Calculations on bcc Nb with PBEsol+DMFT yield a highest long-lived on-site d-electron moment in the paramagnetic (PM) phase of 0.126 Bohr magnetons and a largest instantaneous d-shell magnetic moment of 1.744 Bohr magnetons.
Calculations on neutral V_Rh in RhZrMg2 [F-43m, no. 216] (supercell of 32 atoms) with PBEsol+DMFT yield a highest long-lived on-site d-electron moment in the paramagnetic (PM) phase of 0.066 Bohr magnetons and a largest instantaneous d-shell magnetic moment of 1.157 Bohr magnetons.
Calculations on Mg_Ti in Cu2Ti [Fd-3m, no. 227] (1 of 8 replaced) with PBEsol+DMFT yield a highest long-lived on-site d-electron moment in the paramagnetic (PM) phase of 0.912 Bohr magnetons and a largest instantaneous d-shell magnetic moment of 1.831 Bohr magnetons.
With PBEsol+DMFT, we obtain for Rh4MnTi3 [P4/mmm, no. 123] (remark: not the ground state) a highest long-lived on-site d-electron moment in the paramagnetic (PM) phase of 3.775 Bohr magnetons and a largest instantaneous d-shell magnetic moment of 3.897 Bohr magnetons.
With PBEsol+DMFT, we obtain for the (100) face of Co7Ge3 [C2/m, no. 12] (12.0 Å thin film) a highest long-lived on-site d-electron moment in the paramagnetic (PM) phase of 0.931 Bohr magnetons, a largest instantaneous d-shell magnetic moment of 1.629 Bohr magnetons and a m*/m_band of 2.109.
Calculations on RuIr3O8 [R-3, no. 148] with PBEsol+DMFT yield a highest long-lived on-site d-electron moment in the paramagnetic (PM) phase of 0.421 Bohr magnetons, a largest instantaneous d-shell magnetic moment of 1.523 Bohr magnetons and a m*/m_band of 1.127.
With PBEsol+DMFT, we obtain for SnMn3N [Cmcm, no. 63] a highest long-lived on-site d-electron moment in the paramagnetic (PM) phase of 2.724 Bohr magnetons and a largest instantaneous d-shell magnetic moment of 3.099 Bohr magnetons.
Calculations on neutral Li_Ru in RuSr2LiO6 [Fm-3m, no. 225] (supercell of 40 atoms) with PBEsol+DMFT yield a highest long-lived on-site d-electron moment in the paramagnetic (PM) phase of 0.298 Bohr magnetons and a largest instantaneous d-shell magnetic moment of 1.703 Bohr magnetons.
With PBEsol+DMFT, we obtain for W substituting for Cr in Cu4CrSe4 [I-42m] (1 in 4) a highest long-lived on-site d-electron moment in the paramagnetic (PM) phase of 3.370 Bohr magnetons and a largest instantaneous d-shell magnetic moment of 3.663 Bohr magnetons.
Calculations on neutral V_O (3-fold site) in WMnO4 [Cmcm, no. 63] (supercell of 36 atoms) with PBEsol+DMFT (remark: not the ground state) yield a highest long-lived on-site d-electron moment in the paramagnetic (PM) phase of 4.833 Bohr magnetons and a largest instantaneous d-shell magnetic moment of 4.851 Bohr magnetons.
Calculations on Sn6Ru4Y [I-42m, no. 121] with PBEsol+DMFT yield a highest long-lived on-site d-electron moment in the paramagnetic (PM) phase of 0.070 Bohr magnetons, a largest instantaneous d-shell magnetic moment of 1.446 Bohr magnetons and a m*/m_band of 1.115.
Calculations on Mo_Cd in cinnabar-type CdTe [P3121, no. 152] (1 of 12 replaced) with PBEsol+DMFT yield a highest long-lived on-site d-electron moment in the paramagnetic (PM) phase of 2.134 Bohr magnetons and a largest instantaneous d-shell magnetic moment of 2.519 Bohr magnetons.
Calculations on CsCl-type PdMn with PBEsol+DMFT (remark: not the ground state) yield a highest long-lived on-site d-electron moment in the paramagnetic (PM) phase of 3.975 Bohr magnetons and a largest instantaneous d-shell magnetic moment of 4.051 Bohr magnetons.
With PBEsol+DMFT, we obtain for In3Ag2RhLa3 [P31m, no. 157] a highest long-lived on-site d-electron moment in the paramagnetic (PM) phase of 0.051 Bohr magnetons and a largest instantaneous d-shell magnetic moment of 1.190 Bohr magnetons.
With PBEsol+DMFT, we obtain for neutral V_Fe (site 2 of 4) in NiFe7 [R-3m, no. 166] (supercell of 32 atoms) a highest long-lived on-site d-electron moment in the paramagnetic (PM) phase of 2.341 Bohr magnetons and a largest instantaneous d-shell magnetic moment of 2.652 Bohr magnetons.
Calculations on the (10-10) surface of Sc3MnAl3Si2 [P-62m] (17.1 Å film) with PBEsol+DMFT (remark: not the ground state) yield a highest long-lived on-site d-electron moment in the paramagnetic (PM) phase of 2.257 Bohr magnetons and a largest instantaneous d-shell magnetic moment of 2.745 Bohr magnetons.
With PBEsol+DMFT, we obtain for inverse Heusler AlCoMn2 [F-43m, no. 216] a highest long-lived on-site d-electron moment in the paramagnetic (PM) phase of 2.374 Bohr magnetons and a largest instantaneous d-shell magnetic moment of 2.844 Bohr magnetons.
With PBEsol+DMFT, we obtain for a neutral Al vacancy (14-fold site) in Rh2CoAl3 [P4/mmm] (24-atom cell) a highest long-lived on-site d-electron moment in the paramagnetic (PM) phase of 0.113 Bohr magnetons and a largest instantaneous d-shell magnetic moment of 1.364 Bohr magnetons.
With PBEsol+DMFT, we obtain for the (001) face of Ni2Pt [I41/amd, no. 141] (11.0 Å thin film) a highest long-lived on-site d-electron moment in the paramagnetic (PM) phase of 0.615 Bohr magnetons, a largest instantaneous d-shell magnetic moment of 1.066 Bohr magnetons and a m*/m_band of 2.228.
With PBEsol+DMFT, we obtain for a neutral Au-on-Mn antisite in MnAu5Al [P4/mmm] (28-atom cell) a highest long-lived on-site d-electron moment in the paramagnetic (PM) phase of 3.950 Bohr magnetons and a largest instantaneous d-shell magnetic moment of 4.016 Bohr magnetons.
With PBEsol+DMFT, we obtain for neutral H_i in AlGaMn [P42/mmc, no. 131] (supercell of 24 atoms) a highest long-lived on-site d-electron moment in the paramagnetic (PM) phase of 1.640 Bohr magnetons and a largest instantaneous d-shell magnetic moment of 2.436 Bohr magnetons.
With PBEsol+DMFT, we obtain for Al substituting for As in Ti2CAs [P63/mmc] (25% Al) a highest long-lived on-site d-electron moment in the paramagnetic (PM) phase of 0.103 Bohr magnetons and a largest instantaneous d-shell magnetic moment of 1.564 Bohr magnetons.
With PBEsol+DMFT, we obtain for Nb7S12 [C2/m, no. 12] a highest long-lived on-site d-electron moment in the paramagnetic (PM) phase of 0.792 Bohr magnetons, a largest instantaneous d-shell magnetic moment of 1.788 Bohr magnetons and a m*/m_band of 1.522.
Calculations on neutral Bi_S (3-fold site) in BiMnS2Br [C2/m, no. 12] (supercell of 30 atoms) with PBEsol+DMFT (remark: not the ground state) yield a highest long-lived on-site d-electron moment in the paramagnetic (PM) phase of 4.832 Bohr magnetons and a largest instantaneous d-shell magnetic moment of 4.849 Bohr magnetons.
Calculations on GaNi3B [R-3m, no. 166] with PBEsol+DMFT yield a highest long-lived on-site d-electron moment in the paramagnetic (PM) phase of 0.057 Bohr magnetons, a largest instantaneous d-shell magnetic moment of 1.013 Bohr magnetons and a m*/m_band of 1.248.
Calculations on Cd_Cu (site 2 of 2) in NbCu2KSe4 [Pm, no. 6] (1 of 8 replaced) with PBEsol+DMFT yield a highest long-lived on-site d-electron moment in the paramagnetic (PM) phase of 0.761 Bohr magnetons and a largest instantaneous d-shell magnetic moment of 1.762 Bohr magnetons.
With PBEsol+DMFT, we obtain for the (11-20) surface of LiVSe2 [R3m] (10.1 Å film) a highest long-lived on-site d-electron moment in the paramagnetic (PM) phase of 0.250 Bohr magnetons and a largest instantaneous d-shell magnetic moment of 1.901 Bohr magnetons.
Calculations on Si_Cr in MAX-phase AlCr2C (1 of 16 replaced) with PBEsol+DMFT yield a highest long-lived on-site d-electron moment in the paramagnetic (PM) phase of 0.703 Bohr magnetons and a largest instantaneous d-shell magnetic moment of 2.060 Bohr magnetons.
With PBEsol+DMFT, we obtain for the (110) face of thortveitite-type Co2As2O7 (9.9 Å thin film) a highest long-lived on-site d-electron moment in the paramagnetic (PM) phase of 2.932 Bohr magnetons and a largest instantaneous d-shell magnetic moment of 2.947 Bohr magnetons.
Calculations on Sr2CrN3 [P-1] with PBEsol+DMFT yield a highest long-lived on-site d-electron moment in the paramagnetic (PM) phase of 0.063 Bohr magnetons and a largest instantaneous d-shell magnetic moment of 1.722 Bohr magnetons.
Calculations on CoPt3 [P4/mmm] with PBEsol+DMFT yield a highest long-lived on-site d-electron moment in the paramagnetic (PM) phase of 1.398 Bohr magnetons, a largest instantaneous d-shell magnetic moment of 1.823 Bohr magnetons and a m*/m_band of 2.384.
Calculations on MnScSi [P4/nmm, no. 129] with PBEsol+DMFT yield a highest long-lived on-site d-electron moment in the paramagnetic (PM) phase of 1.865 Bohr magnetons and a largest instantaneous d-shell magnetic moment of 2.561 Bohr magnetons.